DFT results

According to r2SCAN, trigonal BaRhSO₆ [P312] has a DOS within ~0.2 eV of E_F of 0.391 states/eV per atom, a degree of spin polarisation around E_F of -96.19 % and a highest spin magnetic moment among all atomic sites of 0.509 μ_B.
At the WC level, TiFe2In [P4/mmm] shows a DOS within ~0.2 eV of E_F of 0.916 states/eV per atom, a mean Fermi speed of 2.343 10⁵ m/s, a degree of spin polarisation around E_F of -5.88 % and a highest spin magnetic moment among all atomic sites of 1.955 μ_B.
According to PBEsol, orthorhombic Nb₃C₄ [Immm] (on the lattice of Nb3B4) has a DOS within ~0.2 eV of E_F of 0.408 states/eV per atom.
At the r2SCAN level, FeB-type TiB (+2.4% biaxial strain in the (010) plane, other dimensions held) shows a DOS within ~0.2 eV of E_F of 0.488 states/eV per atom, a strain energy of 19.80 meV per atom and a ⟨σ_∥⟩ (tension positive) of 11.71 GPa.
According to LDA, cubic GaPbBi₂ [Fm-3m] (on the lattice of GaSnBi2) (remark: doubtful) has a DOS within ~0.2 eV of E_F of 0.626 states/eV per atom and a mean Fermi speed of 9.643 10⁵ m/s.
At the MVS level, VRe [P21/m] shows a DOS within ~0.2 eV of E_F of 0.516 states/eV per atom and a mean Fermi speed of 5.405 10⁵ m/s.
At the r2SCAN level, orthorhombic TiSi₂ [Cmmm] shows a DOS within ~0.2 eV of E_F of 0.309 states/eV per atom.
According to WC, tetragonal Mg₂ZrAu [I4/mmm] has a DOS within ~0.2 eV of E_F of 0.411 states/eV per atom.
According to r2SCAN+SOC, tetragonal CeBiTe [P4/nmm] (remark: doubtful: the cells may be in different spin or electronic states, so their differences needn't come from the stated change) has a DOS within ~0.2 eV of E_F of 1.647 states/eV per atom, a highest spin magnetic moment among all atomic sites of 0.864 μ_B and a largest magnitude of the atomic orbital moment μ_L of 0.359 μ_B.
According to r2SCAN, CaPb3 [Pm-3m] (remark: doubtful) has a DOS within ~0.2 eV of E_F of 0.479 states/eV per atom and a mean Fermi speed of 4.922 10⁵ m/s.
According to r2SCAN, tetragonal Hf₃Fe [P4/mmm] has a DOS within ~0.2 eV of E_F of 0.964 states/eV per atom, a mean Fermi speed of 3.174 10⁵ m/s, a degree of spin polarisation around E_F of 0.22 %, a highest spin magnetic moment among all atomic sites of 1.404 μ_B and a total energy with respect to the Cmcm structure of -8.47 meV per atom.
At the PBEsol level, hexagonal La₂Cu₂PbSn [P-6m2] (+0.8% biaxial strain in the (0001) plane) shows a DOS within ~0.2 eV of E_F of 0.298 states/eV per atom, a strain energy of 1.400 meV per atom and a ⟨σ_∥⟩ (tension positive) of 1.105 GPa.
According to LDA, tetragonal AgCu₃Zn₄ [P4/mmm] (+0.75% uniaxial strain along [001]) has a DOS within ~0.2 eV of E_F of 0.250 states/eV per atom, a strain energy of 0.148 meV per atom and a uniaxial stress (+ tensile, − compressive) of 0.396 GPa.
At the PBEsol level, cubic CsBi₂ [Fd-3m] (remark: doubtful: the k-mesh, or the interpolation on it, may be too coarse) shows a DOS within ~0.2 eV of E_F of 0.335 states/eV per atom.
At the TM level, orthorhombic CoPtNi₂Si₅ [Imm2] shows a DOS within ~0.2 eV of E_F of 0.393 states/eV per atom.
At the BEEF-vdW level, tetragonal InGa₂ [I4/mmm] (+2% biaxial strain in the (001) plane) shows a DOS within ~0.2 eV of E_F of 0.447 states/eV per atom and a mean Fermi speed of 12.34 10⁵ m/s.
At the AM05 level, orthorhombic Sn₂Pb₃Si₃ [Amm2] shows a DOS within ~0.2 eV of E_F of 0.143 states/eV per atom.
At the LDA level, hexagonal NbRh₃ [P6₃/mmc] shows a DOS within ~0.2 eV of E_F of 0.614 states/eV per atom.
At the r2SCAN level, cubic Mn₆FeInO₂ [Fm-3m] (-1.2% biaxial strain in the (001) plane) shows a DOS within ~0.2 eV of E_F of 0.508 states/eV per atom, a degree of spin polarisation around E_F of -39.76 %, a highest spin magnetic moment among all atomic sites of 3.725 μ_B, a strain energy of 1.664 meV per atom and a ⟨σ_∥⟩ (tension positive) of -1.380 GPa.
At the PBEsol level, orthorhombic LaPtGa₂ [Cmmm] shows a DOS within ~0.2 eV of E_F of 0.562 states/eV per atom.
At the WC level, orthorhombic TiV₄Mo [Cmmm] shows a DOS within ~0.2 eV of E_F of 1.301 states/eV per atom.
At the PBEsol level, tetragonal CaMgSb [I4/mmm] shows a DOS within ~0.2 eV of E_F of 0.256 states/eV per atom.
According to vdW-DF-cx, ZrTi2S [Cmcm] has a DOS within ~0.2 eV of E_F of 0.693 states/eV per atom.
At the WC level, hexagonal YPd₂Al [P6₃/mmc] (-1% biaxial strain in the (0001) plane) shows a DOS within ~0.2 eV of E_F of 0.567 states/eV per atom.
According to r2SCAN, AlB2-type NbB2 [P6/mmm] (+4.5% shear strain between [11-20] and [0001]) has a DOS within ~0.2 eV of E_F of 0.333 states/eV per atom, a mean Fermi speed of 8.358 10⁵ m/s, a strain energy of 13.40 meV per atom and a shear stress of 10.26 GPa.
According to AM05, ScPd2Li [Fm-3m] (on the lattice of ScPd2Pb) has a DOS within ~0.2 eV of E_F of 0.516 states/eV per atom and a mean Fermi speed of 5.392 10⁵ m/s.
According to OFR2, cubic Pd₇Ge [Fm-3m] has a DOS within ~0.2 eV of E_F of 1.268 states/eV per atom.
According to HSE06, cubic RhZn₇ [Fm-3m] (remark: doubtful) has a DOS within ~0.2 eV of E_F of 0.282 states/eV per atom.
According to HSE06+D3(BJ), SnV2S5Te [P3m1] (+0.5% biaxial strain in the (0001) plane) has a DOS within ~0.2 eV of E_F of 0.055 states/eV per atom, a degree of spin polarisation around E_F of 77.91 % and a highest spin magnetic moment among all atomic sites of 1.381 μ_B.
According to MS0, rhombohedral ScPdCu₃Ni [R3m] (+0.5% biaxial strain in the (0001) plane) has a DOS within ~0.2 eV of E_F of 0.413 states/eV per atom.
At the SG4 level, monoclinic PdCd₂ [C2/m] shows a DOS within ~0.2 eV of E_F of 0.367 states/eV per atom.
According to r2SCAN, monoclinic Co₄Cu₅Ni [P2/m] (+1.6% uniaxial strain along [100], other dimensions held) has a DOS within ~0.2 eV of E_F of 0.652 states/eV per atom, a degree of spin polarisation around E_F of -54.81 %, a highest spin magnetic moment among all atomic sites of 1.940 μ_B, a strain energy of 2.213 meV per atom and a uniaxial stress (+ tensile, − compressive) of 4.260 GPa.